{"formula": "intermetallic Ni3Al", "sg": "#221", "case": "migration of the Cl interstitial, at the highest saddle for diffusion in three dimensions, Cl next to 3 Ni and 1 Al", "xc": "r2SCAN", "remark": "run without spin, though r2SCAN would give the crystal moments", "Bader charge on Cl [e]": -0.82, "V_Bader(Cl) [Å3]": 13.4}
{"formula": "yttrium nickel silicide YNiSi3", "sg": "#65", "case": "r2SCAN structure, axes a < c < b", "xc": "PBEsol + Boltzmann transport with a constant mean free path", "remark": "not checked against measurements", "relative resistivity change in a transverse magnetic field (orbital effect, averaged over three axes, B times mean free path of 100 T nm) [%]": 2.3, "relative resistivity change in a transverse magnetic field (orbital effect, averaged over three axes, B times mean free path of 1000 T nm) [%]": 57, "orbital contribution to the longitudinal magnetoresistance at Bλ = 100 T nm, averaged over x, y and z [%]": 0.96, "orbital contribution to the longitudinal magnetoresistance at Bλ = 1000 T nm, averaged over x, y and z [%]": 19}
{"formula": "wurtzite-structure Ga0.75Sc0.25N with 16.7% of its cation sites occupied by In", "case": "stress-free, one quasi-random Ga28Sc12In8N48 cell, single domain", "xc": "HSE06", "remark": "not checked against measurements", "piezoelectric tensor element e33 [C/m2]": 1.42, "piezoelectric tensor element e31 [C/m2]": -0.51, "piezoelectric tensor element e15 [C/m2]": -0.28, "e31,f piezoelectric coefficient of a substrate-clamped film [C/m2]": -1.15}
{"formula": "gas-phase reaction SnCl2(thf) → SnCl2 + THF", "case": "thf: tetrahydrofuran", "xc": "PBE0-D3(BJ)", "remark": "not checked against measurements", "bond dissociation enthalpy, ΔH_298 [kJ mol⁻¹]": 79.2, "reaction entropy at a temperature of 298 K and a pressure of 1 bar [J/(mol K)]": 164}
{"formula": "bare C54-TiSi2(001)", "case": "surface Si atom (bonded to 2 Si and 4 Ti, and to B of the adsorbate; 0.1 Å below the adsorbate-free surface's top heavy atom) beside intact adsorbed BCl3, coverage 0.64 per nm²", "xc": "r2SCAN ΔSCF on r2SCAN+rVV10 geometries", "remark": "its lab check passed, but had no case like this; the thin slab distorts; the surface is metastable, as it has a lower form", "Fermi-referenced Si 2p3/2 XPS binding energy calibrated to a single measured peak [eV]": 98.92, "Si 2p3/2 binding energy shift relative to the substrate peak [eV]": -0.05, "Si 2p3/2 BE shift from the substrate line (initial-state part only) [eV]": -0.10, "final-state relaxation term in BE(Si 2p3/2) − BE(substrate Si 2p3/2) [eV]": 0.05}
{"formula": "reaction RuCp2* → Ru(Cp)* + (Cp)* on Ru(10-15) precovered with 1.8 (Cp) per nm²", "case": "1.69 nm² cell", "xc": "optB88-vdW//rev-vdW-DF2", "remark": "the same calculation in rev-vdW-DF2 missed its lab check on clean surfaces' barriers; the barrier may be too high, as the path starts above the reactants' lowest state; it binds differently on the clean surface", "E_TS(covered) − E_TS(clean), both relative to the gas phase [eV]": 1.67}
{"formula": "single Si atom interacting with a free-standing graphene sheet with one C vacancy", "xc": "RPBE-D3(0) on r2SCAN+rVV10 geometries", "remark": "r2SCAN+rVV10 missed the one such barrier measured; partly strain, at r2SCAN+rVV10's lattice constant", "relative energy ΔE at the permeation TS (vs. free atom) [eV]": -6.69}
{"formula": "pre-reactive complex in the gas-phase insertion reaction of RuOF4 with SiH2 to give RuO(SiH2F)F3", "case": "singlet", "xc": "ωB97X-D3(BJ)", "remark": "spin-contaminated", "Ru–F distance (bond broken in the reaction) [Å]": 2.24, "Mayer bond index of the Ru-F bond that the reaction cleaves": 0.21, "distance between the Ru and Si atoms that become bonded in the reaction [Å]": 3.42, "MBO of the Ru–Si bond that forms in the reaction": 0.00, "distance between the Si and F atoms that become bonded in the reaction [Å]": 1.67, "MBO of the Si–F bond that forms in the reaction": 0.84}
{"formula": "MnP-type NiSi", "sg": "Pnma", "case": "C on Si's site", "xc": "PBEsol", "remark": "not checked against measurements", "lowest principal elastic dipole moment (positive sign: defect expands the lattice) [eV]": -8.9, "intermediate eigenvalue of the elastic dipole tensor (positive for lattice expansion) [eV]": -8.6, "highest principal component of the elastic dipole tensor, P_max (positive for expansion of the host) [eV]": -3.0}
{"formula": "CHCHCHCHCH adsorbed on the Rh(111) surface", "xc": "rev-vdW-DF2", "q_Bader(ads) [e]": -0.42, "ΔΦ (after minus before adsorption) at one adsorbate per 1.01 nm² [eV]": -0.87, "wavenumber of the stiffest harmonic adsorbate mode [cm^-1]": 3055}
{"formula": "amorphous phase of In-Ga-Zn-O with 3:1:2 cation stoichiometry", "case": "O atom (bonded to 3 In; 2.48 Å from the defect) at an O vacancy (charge +2; the missing O was bonded to 3 In and 1 Zn; nearest metals In at 2.4 Å, In at 2.4 Å, In at 2.4 Å, Zn at 2.9 Å and In at 3.2 Å)", "xc": "LAK on r2SCAN geometries", "remark": "such values missed their lab check; a learned potential made the glass", "¹⁷O NMR quadrupolar coupling parameter C_Q [MHz]": 6.10}
{"formula": "dissociative electron attachment to gas-phase SiI3 yielding I⁻ and SiI2", "xc": "r2SCAN-D4//ωB97X-D3(BJ)", "remark": "not checked against measurements", "reaction threshold energy from thermochemistry at 0 K [eV]": -1.20}
{"formula": "CH3CH2CH2CH2* → CH3CH2CH2CH* + H* on W(110)", "xc": "harmonic transition-state theory on r2SCAN+rVV10//rev-vdW-DF2", "remark": "the same calculation in rev-vdW-DF2 missed its lab check on barriers", "log10 of the forward rate coefficient in s⁻¹ at 200 °C": 9.6, "log10 of the forward rate coefficient in s⁻¹ at 300 °C": 10.3, "log10 of the forward rate coefficient in s⁻¹ at 400 °C": 10.7, "log10 of the reverse rate constant in s⁻¹ at 300 °C, per site at unit coverages": 3.7}
{"formula": "ZrO2:Gd,Ce (P21/c monoclinic), Gd on 6.25% and Ce on 3.12% of cation sites, compensating vacancies on 1.56% of O sites", "case": "stress-free, one quasi-random Zr29Gd2CeO63 cell", "xc": "PBEsol", "remark": "not checked against measurements", "smallest pseudocubic lattice constant [Å]": 5.160, "intermediate pseudocubic lattice constant [Å]": 5.234, "maximum pseudocubic lattice parameter [Å]": 5.314}
{"formula": "an O vacancy near the interface of SiO2 on Si3N4", "case": "5.1 Å into the amorphous SiO2 from interface 1, at a site bonded to 2 Si, Fermi level at the VBM of amorphous Si3N4, against O2 molecules", "xc": "r2SCAN", "remark": "one site in one model; not checked against measurements", "ΔE_f, charge state 0 [eV]": 5.63}
{"formula": "Ir(111) (clean surface)", "case": "MoO2Cl2 adsorbed, 1.02 nm² cell", "xc": "transition-state theory on r2SCAN+rVV10", "remark": "the adsorbed molecule has a nearly broken bond", "Arrhenius activation energy E_a,des for desorption of the intact molecule, T = 250 °C [eV]": 2.23, "log10 of the frequency factor for molecular desorption in s⁻¹ at 250 °C": 18.0, "base-10 logarithm of the rate constant for desorption of the intact molecule in s⁻¹ at 150 °C": -8.6, "base-10 logarithm of the rate constant for desorption of the intact molecule in s⁻¹ at 250 °C": -3.5, "base-10 logarithm of the rate constant for desorption of the intact molecule in s⁻¹ at 350 °C": 0.0, "base-10 logarithm of the rate constant for desorption of the intact molecule in s⁻¹ at 450 °C": 2.4}